Calculated properties

Within PBEsol, a S dopant on a Se site in tetragonal Ag2Ba2F2SeTe (P4mm) (1 in every 4 substituted) is found to have a substitution energy of 0.02 eV.
Within r2SCAN, Ni substituting for Fe in Sc2FePt (Fm-3m) (1 in 8) (remark: doubtful) is found to have a substitution energy of -2.44 eV.
Within r2SCAN, a Si dopant on a Ga site in trigonal ordered CuGa0.5Al0.5O2 (P-3m1) (1 in every 4 substituted) is found to have a substitution energy of 0.00 eV.
An As dopant on a P site (site 2 of 6) in monoclinic B2GaP3 (Cm) (1 in every 12 substituted) was studied in LDA (remark: doubtful: it includes the strain energy of another functional's geometry), where its substitution energy equals 0.64 eV.
A Bi dopant on a Se site (site 2 of 3) in triclinic ordered GaTe0.5Se0.375S0.125 (P1) (1 in every 6 substituted) was studied in LDA (remark: doubtful: it includes the strain energy of another functional's geometry), where its substitution energy equals 1.68 eV.
A P dopant on a Se site (site 1 of 5) in trigonal ordered PtS0.25Se1.25Te0.5 (P3m1) (1 in every 15 substituted) was studied in PET-OMat-S (machine-learned potential) (remark: doubtful: it includes the strain energy of another functional's geometry), where its substitution energy equals 0.41 eV.
Within HSE06, a P dopant on a N site (next to 2 Hf, 3 Sc and 1 Zr) in rhombohedral ordered ScHf0.75Zr0.25N2 (R-3m) (1 in every 16 substituted) (remark: doubtful: it includes the strain energy of another functional's geometry) is found to have a substitution energy of 3.37 eV.
Within PBEsol, an In dopant on a Zn site in monoclinic Nb2O8TiZn (P2) (1 in every 4 substituted) is found to have a substitution energy of 0.52 eV.
As substituting for In in CuAu-ordered CuInS2 (P-4m2) (1 in 8) was studied in optB86b-vdW (remark: doubtful: it includes the strain energy of another functional's geometry), where its substitution energy equals 1.95 eV.
Within HSE06, an Ag dopant on an In site in tetragonal Cu3In2PdZr2 (P-4m2) (1 in every 8 substituted) is found to have a substitution energy of 0.99 eV.
A Nb dopant on a Cr site in monoclinic CoCrO4 (C2/c) (1 in every 6 substituted) was studied in optPBE-vdW (remark: doubtful: it includes the strain energy of another functional's geometry), where its substitution energy equals -1.75 eV.
Within vdW-DF-C09, As substituting for P in Y6SbP2Se3 (P-1) (1 in 6) (remark: doubtful: it includes the strain energy of another functional's geometry) is found to have a substitution energy of 0.27 eV.
Within PBEsol, a Sn dopant on an As site in monoclinic As2BaO8Pt (C2/m) (1 in every 6 substituted) (remark: doubtful: two programs disagree under PBEsol) is found to have a substitution energy of 1.48 eV.
Within r2SCAN, an In dopant on a Sn site (next to 6 Ag and 6 Sn) in trigonal Ag5Pd4Sn3 (P3m1) (1 in every 12 substituted) is found to have a substitution energy of -0.39 eV.
Within PBEsol, a Bi dopant on a Te site (site 2 of 2) in monoclinic CdCu2SSnTe3 (Cm) (1 in every 12 substituted) is found to have a substitution energy of 1.15 eV.
Within PBEsol, Zr substituting for Cr (12-fold site) in Cr (Pm-3n) (1 in 32) is found to have a substitution energy of 2.26 eV.